{"formula": "Ba5Sr3Au4", "sg": "No. 8", "xc": "r2SCAN", "remark": "doubtful", "energy of mixing from Ba2Au and Sr2Au in the P-3m1 structure [meV/atom]": 3.555}
{"formula": "BaSrAu", "sg": "P2/m", "xc": "HSE06", "remark": "doubtful", "energy of mixing from Ba2Au and Sr2Au in the P-3m1 structure [meV/atom]": 2.377}